Computed values

Calculations on Cl6 Fe1 Mn2 in Pnnm, orthorhombic with hybrid DFT (HSE06) yield a total magnetic moment per atom of 0.00 μB per atom.

Calculations on Ag2 Cl5 Cs2 in P4/mmm, tetragonal with r2SCAN+rVV10 yield a total magnetic moment per atom of 0.00 μB per atom.

With DFT (PBE), we obtain for B2 Er1 Ir2 in Fddd, orthorhombic (remark: 4f moments left out) a total magnetic moment per atom of 0.00 μB per atom.

Calculations on Be1 Hf1 Ni1 in Pnma, orthorhombic with DFT (PBEsol) yield a total magnetic moment per atom of 0.00 μB per atom.